CaZn5O6 (space group P-4m2, no. 115) by rigid-ion Morse (force field) → atomic volume 13 Å3/atom
Cd2Bi (space group P63/mmc, no. 194) by DFT-PBE → formation energy per atom 0.1 eV per atom